DFT results

1. Ce2N2Se [P-3m1], -2% biaxial strain in the (0001) plane: HSE06 theoretical band gap 1.97 eV